Compound & Space group & System & Functional & Remark & Result \\
\hline
HfZr2(11-20) slab & P6/mmm & 9.9 Å thick film & r2SCAN+SOC & - & work function 4.27 eV \\
Fe2Nb2O7(010) slab & C2/m & 8.1 Å thick film & r2SCAN+rVV10 & - & net spin moment 0.73 μB/atom \\
CrPt12V3 & Im-3m & - & GGA-PBEsol & - & calculated band-gap energy 0.00 eV \\
tetragonal SrHfO3 & I4/mcm & In substituting for Hf, 1 in 6 & r2SCAN+rVV10 & doubtful: it includes the strain energy of another functional's geometry & ΔE_sub 8.37 eV \\